{"formula": "SiCl₂(CH₃)₂* → SiCl(CH₃)₂* + Cl* on Ru(0001)", "xc": "rev-vdW-DF2", "remark": "this method missed its lab check", "energy barrier for the surface reaction from the adsorbed initial state [eV]": 0.60, "transition-state level on the energy profile, with the gas-phase reactant as zero [eV]": -0.10}
{"formula": "SiBr₂* → SiBr* + Br* on the Si-terminated NbSi₂(101̄2) surface", "xc": "r²SCAN+rVV10//rev-vdW-DF2", "remark": "the same calculation in rev-vdW-DF2 missed its lab check", "energy barrier for the surface reaction from the adsorbed initial state [eV]": 0.10, "transition-state level on the energy profile, with the gas-phase reactant as zero [eV]": -2.28}